Q: What does RPBE give for Mn_2 on TiN(111) with the next N plane completely substituted by NH groups (without surface reaction) (remark: the same calculation in r2SCAN+rVV10 missed its lab check; an idealized termination)?
A: The energy of the heaped or upright form less the flat-lying form is 0.42 eV.